Calculated properties

| Compound | Symmetry | System | Theory | Result |
|---|---|---|---|---|
| Hf₄N₂Si | Cmcm, no. 63 | Al dopant on a Si site (Al(Si)), sublattice concentration 1/4 | GGA-PBEsol | ΔE_sub 1.18 eV |
| SSeZr | Pnma, no. 62 | (0 1 0) slab, 5.8 Å slab | GGA-PBEsol | ionization energy 4.95 eV |
| CuPd | R3̄m, no. 166 | - | HSE06 | DOS within ~0.4 eV of EF 0.304 states/eV per atom |
| C₂N₃Ta₄W | P3m1, no. 156 | neutral W-site vacancy (V(W)), calculated in a cell of 40 atoms | rMGGAC | DOS within ~0.4 eV of EF 0.374 states/eV per atom |